Simulation summary

| Crystal | Symmetry | Method | Remark | E_f [eV atom⁻¹] |
|---|---|---|---|---|
| SnPbSeTe | Pmn2_1 | optB86b-vdW | doubtful: it includes the strain energy of another functional's geometry | -0.4 |